Simulation summary

Ti₆IrZn₅ (Cmmm, #65) by r2SCAN => compression modulus 141 GPa